First-principles data

the gas-phase reaction MgCp(hmds) → MgCp + hmds (hmds: bis(trimethylsilyl)amido) was studied in ωB97M-V//PBE0-D3(BJ) (remark: not checked against measurements), where its BDE at 298 K equals 408.1 kJ mol⁻¹, its ΔG_r at 298 K and 1 bar equals 354 kJ mol⁻¹, its ΔG_r at 500 K and 1 bar equals 315 kJ mol⁻¹ and its ΔG_r at 700 K and 1 bar equals 277 kJ mol⁻¹.
Within PBE0-D3(BJ), the gas-phase reaction MoMe6 → MoMe5 + Me is found to have a BDE at 298 K of 92.6 kJ mol⁻¹ and an entropy change of the reaction at 298 K and 1 bar of 196 J/(mol K).
Within ωB97M(2)//PBE0-D3(BJ), the gas-phase reaction IrCp(CO)(OH2) → IrCp(CO) + H2O (remark: not checked against measurements; a ground state's spin is unsure) is found to have a BDE at 298 K of 94.8 kJ mol⁻¹.
the gas-phase reaction Si(nPr)(NMe2)3 → Si(NMe2)3 + nPr was studied in ωB97M(2)//PBE0-D3(BJ), where its BDE at 298 K equals 378.8 kJ mol⁻¹.
the gas-phase reaction MoF2 → MoF + F was studied in CCSD(T)//PBE0-D3(BJ), where its BDE at 298 K equals 506.9 kJ mol⁻¹.
the gas-phase reaction TeH(iBu) → TeH + iBu was studied in ωB97M(2)//PBE0-D3(BJ) (remark: spin-orbit coupling is treated only roughly), where its BDE at 298 K equals 223.4 kJ mol⁻¹.
the gas-phase reaction BiI2 → BiI + I was studied in PBE0-D3(BJ) (remark: not checked against measurements; spin-orbit coupling is treated only roughly), where its BDE at 298 K equals 163.9 kJ mol⁻¹ and its entropy change of the reaction at 298 K and 1 bar equals 101 J/(mol K).
the gas-phase reaction Ag(hfac)(CO) → Ag(hfac) + CO (hfac: hexafluoroacetylacetonato) was studied in PBE0-D3(BJ) (remark: not checked against measurements), where its BDE at 298 K equals 106.6 kJ mol⁻¹ and its entropy change of the reaction at 298 K and 1 bar equals 145 J/(mol K).
Within PBE0-D3(BJ), the gas-phase reaction Mg(CF3)Cl → MgCl + CF3 (remark: not checked against measurements) is found to have a BDE at 298 K of 246.3 kJ mol⁻¹ and an entropy change of the reaction at 298 K and 1 bar of 151 J/(mol K).
Within r2SCAN-D4//PBE0-D3(BJ), the gas-phase reaction BMe3(thf) → BMe3 + THF (thf: tetrahydrofuran) (remark: this method missed its lab check) is found to have a BDE at 298 K of 28.9 kJ mol⁻¹.
the gas-phase reaction B(NHMe)3 → B(NHMe)2 + NHMe was studied in ωB97M-V//PBE0-D3(BJ) (remark: not checked against measurements), where its BDE at 298 K equals 499.7 kJ mol⁻¹, its ΔG_r at 298 K and 1 bar equals 442 kJ mol⁻¹, its ΔG_r at 500 K and 1 bar equals 403 kJ mol⁻¹ and its ΔG_r at 700 K and 1 bar equals 364 kJ mol⁻¹.
Within PBE0-D3(BJ), the gas-phase reaction Hf(NMe2)3(OCH2CF3) → Hf(NMe2)3 + OCH2CF3 (remark: not checked against measurements) is found to have a BDE at 298 K of 499.6 kJ mol⁻¹ and an entropy change of the reaction at 298 K and 1 bar of 187 J/(mol K).
Within CCSD(T)//PBE0-D3(BJ), the gas-phase reaction CoH(CO)4 → CoH(CO)3 + CO (remark: a large T1 diagnostic) is found to have a BDE at 298 K of 159.7 kJ mol⁻¹.
Within r2SCAN-D4//PBE0-D3(BJ), the gas-phase reaction CdBr → Cd + Br is found to have a BDE at 298 K of 169.1 kJ mol⁻¹.
Within ωB97M(2)//PBE0-D3(BJ), the gas-phase reaction ReCl5 → ReCl4 + Cl (remark: a ground state's spin is unsure) is found to have a BDE at 298 K of 264.6 kJ mol⁻¹.
the gas-phase reaction SiH2I2 → SiH2I + I was studied in PBE0-D3(BJ), where its BDE at 298 K equals 292.8 kJ mol⁻¹ and its entropy change of the reaction at 298 K and 1 bar equals 137 J/(mol K).
the gas-phase reaction TaF4(OiPr) → TaF4 + OiPr was studied in CCSD(T)//PBE0-D3(BJ) (remark: not checked against measurements), where its BDE at 298 K equals 467.4 kJ mol⁻¹.
the gas-phase reaction Li(NEt2) → Li + NEt2 was studied in CCSD(T)//PBE0-D3(BJ) (remark: not checked against measurements), where its BDE at 298 K equals 254.6 kJ mol⁻¹.
the gas-phase reaction HfEt(NMe2)3 → HfEt(NMe2)2 + NMe2 was studied in ωB97M(2)//PBE0-D3(BJ) (remark: not checked against measurements), where its BDE at 298 K equals 413.7 kJ mol⁻¹.
Within ωB97M(2)//PBE0-D3(BJ), the gas-phase reaction ReI → Re + I (remark: a ground state's spin is unsure) is found to have a BDE at 298 K of 202.8 kJ mol⁻¹.
Within CCSD(T)//PBE0-D3(BJ), the gas-phase reaction TiBr4 → TiBr3 + Br is found to have a BDE at 298 K of 316.0 kJ mol⁻¹.
the gas-phase reaction MgF → Mg + F was studied in r2SCAN-D4//PBE0-D3(BJ) (remark: not checked against measurements), where its BDE at 298 K equals 458.3 kJ mol⁻¹.
Within ωB97M(2)//PBE0-D3(BJ), the gas-phase reaction BiCl3 → BiCl2 + Cl (remark: not checked against measurements) is found to have a BDE at 298 K of 296.7 kJ mol⁻¹.
the gas-phase reaction GeH3(NCO) → GeH3 + NCO was studied in r2SCAN-D4//PBE0-D3(BJ) (remark: not checked against measurements), where its BDE at 298 K equals 388.4 kJ mol⁻¹.